* zinc-blende ZnS(110), with one H2S for each top Zn, a third of them split into SH and H, band of the S-H stretch of hydrogen-bonded SH2 bonded to Zn (the lower in wavenumber of 2 such; one mode per cell) at the reacting site before the step S-H* + HfCl4 → S-HfCl3* + HCl, 1.2 nm² cell: GGA-PBEsol mean length of the stretching bonds 1.425 Å
* amorphous In-Ga-O with In:Ga = 2:1, O atom (bonded to 2 In and 2 Ga; 3.88 Å from the defect) at an O vacancy (charge 0; the missing O was bonded to 1 In and 2 Ga; nearest metals In at 1.8 Å, Ga at 1.8 Å, Ga at 2.7 Å, Ga at 3.0 Å and In at 3.6 Å): HSE06 on r²SCAN geometries (remark: such values missed their lab check; a learned potential made the glass; the structure isn't a minimum in HSE06; it may ionize in a larger cell) quadrupole coupling C_Q of ¹⁷O 1.65 MHz
* antipolar Pbca Hf0.5Zr0.5O2 co-doped with 3.12% Y on the cation sublattice and 1.56% H on the anion sublattice, zero stress, one Zr16Hf15YO63H special quasirandom structure (SQS): GGA-PBEsol (remark: not checked against measurements) theoretical band gap (counting any defect levels) 3.92 eV
* the aqueous cleavage of the Si-N bond of Si(OSiH3)2(NH2)-NHSiH3 (a cluster model of silicon oxynitride) by F⁻ with NH4⁺, 3 further explicit waters, etchant at 1 mol/L, its parts already together, associative path: ωB97M-V/SMD//B3LYP-D4 (remark: this method missed its lab check; ωB97M-V's Si-N barriers are far below those from measured etch rates) Gibbs energy barrier at 25 °C (largest rise from the reactants or any minimum reached first) 38.0 kJ/mol, log10 of the Eyring rate per bond in s⁻¹ (25 °C, 1 mol/L of preassociated etchant) 6.1
* aqueous reaction in which HCl breaks the Sn-O bond of the Sn(CH3)2(OH)-OSn(OH)2CH3 cluster (a model for a tin-oxo metal oxide resist), 3 additional explicit water molecules, 1 M preassociated etchant, incoming ligand binds to the metal first: LC-ωPBE-D3(BJ)/SMD//B3LYP-D4 (remark: this method missed its lab check; the vibrations don't confirm a saddle; a lower path may exist; the metal has fewer neighbors than in many solids, so may react far more easily than its film; the metal may hold too few waters; ωB97M-V's barriers on metals are below measured ones; forms with a further bridge, which can be much lower, were left out) Gibbs energy barrier at 25 °C (largest rise from the reactants or any minimum reached first) 24.1 kJ/mol, log10 of the Eyring rate per bond in s⁻¹ (25 °C, 1 mol/L of preassociated etchant) 8.6
* OH-terminated α-cristobalite SiO2(101) bearing 4.9 single Si–OH groups per square nanometer, surface O atom (bonded to Si, and to Ti of the adsorbate; 0.3 Å below the adsorbate-free surface's top heavy atom) beside the adsorbed product of the step O-SiMe3* + Ti(OiPr)4 → O-Ti(OiPr)3* + SiMe3(OiPr) (earlier: SiMe3(NMe2) binds at O-H and loses NMe2 as HNMe2), adsorbed at an areal density of 0.61/nm²: r²SCAN on r²SCAN+rVV10 geometries (remark: the product may have lower forms) Bader charge of O (ground state) -1.42 e, Bader charge of O (with the core hole, counting its charge) -0.83 e
* 4H-SiC, substitutional vanadium on the Si site paired with H in an interstitial position, 4H polytype, charge -2, spin 1, on the quasi-cubic site of Si, about Cs symmetry, nucleus: V with 1 H at 1.70 Å and 4 C at 2.05 to 2.10 Å, part of the defect and with the most spin: r²SCAN on HSE06 geometries (remark: transition-metal guests' couplings missed their lab check; the orbital term is left out, and may be large) isotropic ⁵¹V hyperfine coupling a -26.7 MHz, axial ⁵¹V hyperfine coupling b (A∥ = a + 2b) 9.08 MHz
* the product complex of the gas-phase ligand exchange Rh(C2H5)2Cl + Zn(C2H5)2 → Rh(C2H5)3 + Zn(C2H5)Cl, singlet: PBE0-D3(BJ)//ωB97X-D3(BJ) (remark: not checked against measurements) enthalpy at 298 K relative to the separated reactants -142.2 kJ/mol